| compound | symmetry | case | theory | remark | result |
|---|---|---|---|---|---|
| TiTaNi₂Al₄ | Pmm2 | -3% [001] uniaxial strain, lateral dimensions fixed | optPBE-vdW | - | density of states within about 0.2 eV of the Fermi level 0.718 states/eV per atom; energy relative to the unstrained cell 9.866 meV/atom; uniaxial stress, positive in tension -7.322 GPa |
| Sc₂MgSi₂ | P4/mbm | constrained to the Sc₂AlSi₂ lattice | SG4 | doubtful | density of states within about 0.2 eV of the Fermi level 0.381 states/eV per atom |
| ordered Mg₀.₂₅Hg₀.₇₅O | Cmmm | - | DFT (r2SCAN) | - | density of states within about 0.2 eV of the Fermi level 0.109 states/eV per atom |
| Nb2Mo4IrPt | Pm | - | hybrid DFT (HSE06) | - | density of states within about 0.2 eV of the Fermi level 0.760 states/eV per atom |
| Pd₅Hg | Cmmm | constrained to the Pd₅Zn lattice | DFT-PBEsol | - | density of states within about 0.2 eV of the Fermi level 1.122 states/eV per atom |
| Nb₂PtS₄Se₂ | P3m1 | - | r2SCAN+rVV10 | - | density of states within about 0.2 eV of the Fermi level 0.482 states/eV per atom |
| BaAl₂Sn₃ | P6/mmm | constrained to the BaGa₂Sn₃ lattice | optB88-vdW | doubtful | density of states within about 0.2 eV of the Fermi level 0.498 states/eV per atom |
| ordered Hf₀.₅Ti₀.₅N | I4₁/amd | - | hybrid DFT (HSE06) | - | density of states within about 0.2 eV of the Fermi level 0.312 states/eV per atom |
| MgZr₃N | Pm3̄m | constrained to the MgTi₃N lattice | hybrid DFT (HSE06) | - | density of states within about 0.2 eV of the Fermi level 0.257 states/eV per atom |
| platinum monosilicide | P4/nmm | - | DFT (r2SCAN) | - | density of states within about 0.2 eV of the Fermi level 0.128 states/eV per atom |
| YFe2Si2 | I4/mmm | - | PBEsol+SOC | - | density of states within about 0.2 eV of the Fermi level 0.951 states/eV per atom |
| Ag₆In | C2/m | constrained to the Ag₆Al lattice | r2SCAN+SOC | - | density of states within about 0.2 eV of the Fermi level 0.262 states/eV per atom |
| D019 WIr₃ | - | - | DFT-PBEsol | doubtful | density of states within about 0.2 eV of the Fermi level 0.601 states/eV per atom |
| AgCuAl₄ | P3m1 | - | vdW-DF-C09 | doubtful | density of states within about 0.2 eV of the Fermi level 0.320 states/eV per atom |
| Au₃ZnGa₂ | P4/mmm | constrained to the Ir₃ZnGa₂ lattice | N12 | - | density of states within about 0.2 eV of the Fermi level 0.207 states/eV per atom |
| NbMo2 | P4/mmm | - | HISS | doubtful | density of states within about 0.2 eV of the Fermi level 0.347 states/eV per atom |